DFT results

Task: estimate the r²SCAN result for Mn₆Rh₅Al intermetallic in Cmmm.
Answer: maximum local magnetic moment 3.75 μB, magnetisation μ_0M 0.00 T, absolute DOS spin polarization at E_F 0.00 % and energy of the lowest non-ferromagnetic order relative to the ferromagnetic state -128 meV per magnetic atom

Q: What does r2SCAN+U+rVV10 give for the copper iron oxide CuFeO₃ in R3̄?
A: The maximum local magnetic moment is 3.81 μB, the magnetisation μ_0M is 0.72 T and the energy of the lowest non-ferromagnetic order relative to the ferromagnetic state is -264 meV per magnetic atom.

Task: estimate the r²SCAN result for the gadolinium molybdenum oxide Gd₂Mo₄O₁₅ in P1̄ (remark: the magnetic order is undecided).
Answer: maximum local magnetic moment 6.88 μB, magnetisation μ_0M 0.00 T and energy of the lowest non-ferromagnetic order relative to the ferromagnetic state 0.0 meV per magnetic atom

Q: What does r²SCAN give for the scandium iron carbide Sc₂FeC₂ in C2/m?
A: The maximum local magnetic moment is 2.01 μB, the magnetisation μ_0M is 0.00 T, the absolute DOS spin polarization at E_F is 0.00 % and the energy of the lowest non-ferromagnetic order relative to the ferromagnetic state is -166 meV per magnetic atom.

Task: estimate the r²SCAN result for the rhodium hafnium oxide RhHf₇O₁₆ in P1 (remark: the magnetic order is undecided).
Answer: maximum local magnetic moment 0.53 μB, magnetisation μ_0M 0.04 T and energy of the lowest non-ferromagnetic order relative to the ferromagnetic state 0.0 meV per magnetic atom

Q: What does HSE06 give for Mn₂TeO₆ in P4₂/mnm?
A: The maximum local magnetic moment is 3.36 μB, the magnetisation μ_0M is 0.00 T and the energy of the lowest non-ferromagnetic order relative to the ferromagnetic state is -30 meV per magnetic atom.

Q: What does r²SCAN give for orthorhombic SrMoO₃?
A: The maximum local magnetic moment is 0.80 μB, the magnetisation μ_0M is 0.00 T, the absolute DOS spin polarization at E_F is 0.00 % and the energy of the lowest non-ferromagnetic order relative to the ferromagnetic state is -108 meV per magnetic atom.

Task: estimate the r2SCAN+U result for Ba8Ca8Mo7SeF56 in P1 (remark: the magnetic order is undecided).
Answer: maximum local magnetic moment 1.73 μB, magnetisation μ_0M 0.21 T and energy of the lowest non-ferromagnetic order relative to the ferromagnetic state 0.0 meV per magnetic atom

Task: estimate the r²SCAN result for the cerium manganese germanide Ce₃Mn₄Ge₄ in Immm (remark: the magnetic order is undecided).
Answer: maximum local magnetic moment 3.80 μB, magnetisation μ_0M 0.00 T and absolute DOS spin polarization at E_F 0.00 %

Q: What does r²SCAN give for the titanium iron germanide TiFeGe in P6̄2m?
A: The maximum local magnetic moment is 2.29 μB, the magnetisation μ_0M is 0.00 T, the absolute DOS spin polarization at E_F is 0.00 % and the energy of the lowest non-ferromagnetic order relative to the ferromagnetic state is -92 meV per magnetic atom.

Task: estimate the r²SCAN result for the manganese cobalt germanide Mn₆Co₅Ge in Imm2.
Answer: maximum local magnetic moment 3.41 μB, magnetisation μ_0M 1.53 T, absolute DOS spin polarization at E_F 100 % and energy of the lowest non-ferromagnetic order relative to the ferromagnetic state -100 meV per magnetic atom

Q: What does r²SCAN give for Sc2Mg4C in R-3m (remark: the magnetic order is undecided)?
A: The maximum local magnetic moment is 0.11 μB, the magnetisation μ_0M is 0.06 T and the absolute DOS spin polarization at E_F is 7 %.

Q: What does r2SCAN+rVV10 give for BaAg₂Mn(AsO₄)₂ in P3̄?
A: The maximum local magnetic moment is 4.20 μB, the magnetisation μ_0M is 0.00 T and the energy of the lowest non-ferromagnetic order relative to the ferromagnetic state is -4 meV per magnetic atom.

Q: What does r2SCAN+rVV10 give for CoZn₁₅Sn₁₆Sb₁₆As₁₆ in P1?
A: The maximum local magnetic moment is 2.06 μB, the magnetisation μ_0M is 0.00 T and the energy of the lowest non-ferromagnetic order relative to the ferromagnetic state is -11 meV per magnetic atom.

Task: estimate the r2SCAN+rVV10 result for the magnesium chromium nitride Mg₂CrN₃ in Cmc2₁.
Answer: maximum local magnetic moment 0.90 μB, magnetisation μ_0M 0.17 T and energy of the lowest non-ferromagnetic order relative to the ferromagnetic state 5 meV per magnetic atom

Task: estimate the r²SCAN result for the yttrium aluminum ruthenium oxide Y₂₄Al₇RuO₄₈ in Cm (remark: the magnetic order is undecided).
Answer: maximum local magnetic moment 2.51 μB, magnetisation μ_0M 0.06 T and energy of the lowest non-ferromagnetic order relative to the ferromagnetic state 0.0 meV per magnetic atom